Crystal; Symmetry; Functional; Remark; Energy of mixing from FePTe and FeAsTe in the P21/c structure [meV/atom]
Fe4AsP3Te4; P1; DFT-LDA; doubtful: it includes the strain energy of another functional's geometry; 5.923
Fe2AsPTe2; P-1; r2SCAN+rVV10; -; 6.703